Calculated properties

Compound & Space group & Case & Theory & Remark & Result \\
\hline
amorphous oxide with a metal composition of In:Ga:Zn = 2:2:1 & - & O atom (bonded to 3 In and 1 Zn; 3.80 Å from the defect) at interstitial H (charge -1; as H on metal; nearest metals Zn at 1.9 Å, In at 1.9 Å, In at 2.1 Å, In at 3.2 Å and In at 3.3 Å) & DFT (r2SCAN) & such values missed their lab check; a learned potential made the glass; usually not the lowest form at this charge & ¹⁷O quadrupolar coupling constant C_Q -1.13 MHz; asymmetry parameter η of the electric field gradient tensor 0.88 \\
Al(C2H5)3 adsorbed on Al-terminated θ-CuAl2(001) precovered with 21.9 Cu per nm² & - & 1.46 nm² cell & optB88-vdW//rev-vdW-DF2 & the same calculation in rev-vdW-DF2 missed its lab check on clean surfaces; the surface itself rearranges; the layer rearranges into a lower form than its reference; an adsorbed state may be short-lived; the layer has a lower arrangement that the search missed; the layer is metastable & adsorption energy, with more negative values meaning stronger binding -1.87 eV; change in adsorbate binding energy from the clean surface (positive = weakened, negative = strengthened) -0.58 eV \\
MgO & Fm-3m & B on Mg's site next to interstitial H, charge 0, C3v symmetry, local vibrational mode: the 2nd highest of 4, a bend or wag of H across its bond to B, 2-fold degenerate & DFT (r2SCAN) & - & H→D isotope shift of the defect's harmonic vibrational frequency -320.7 cm^-1; harmonic H/D frequency ratio with the defect's H replaced by D 1.358 \\
m-ZrO$_{2}$ & - & aluminum-fluorine pair (Al$_\text{Zr}$–F$_\text{O}$), energetically preferred configuration in each charge state & hybrid DFT (HSE06) & not checked against measurements & minimum principal component of the elastic dipole tensor for q = 0 (positive = expansive) -10.5 eV; intermediate principal elastic dipole component, charge 0 (sign convention: positive = expansive) -5.4 eV; largest eigenvalue of the defect force-dipole tensor at charge 0 (positive when the defect expands the lattice) 0.5 eV \\